We ran r2SCAN+rVV10 on the reaction ZnEt* → Zn* + Et* (further dissociation; following ZnEt2 → ZnEt* + Et*; the grafted Zn is bonded to three Pt of the surface) on bare Pt(111) (1.07 nm² cell) (remark: its electronic state is in doubt) and found that its transition-state interatomic distance of the Zn–C bond broken in the reaction is 2.08 Å and its νi(TS), lower bound is 200 cm^-1.